crystal	system	method	remark	result
interstitial H near the interface of SiO2 on Si0.75Ge0.25(110) strained to Si	0.6 Å into the Si0.75Ge0.25 from interface 2, bonded to 1 O at charge +1, bonded to 1 Si at charge -1	HSE06	one site in one model; one charge is only metastable; its depth differs with its charge; this method missed its lab check; includes rebonding	vertical level above valence band of Si0.75Ge0.25 (charge 0 to +1) -0.23 eV; relaxation energy after the vertical transition (charge 0 to +1) 1.14 eV; mass-weighted displacement ΔQ between the charge states (+1/0) 6.5 amu^½ Å
Si vacancy near the interface of coherently strained Si₀.₇₅Ge₀.₂₅ on a Si(001) substrate	4.8 Å deep on the Si side of interface 1, 4 Si bonds at the site	HSE06	one site in one model; one charge is only metastable; this method missed its lab check	vertical level above valence band of Si0.75Ge0.25 (charge +2 to +1) -0.07 eV; relaxation energy after the vertical transition (charge +2 to +1) 0.12 eV; mass-weighted displacement ΔQ between the charge states (+2/+1) 4.2 amu^½ Å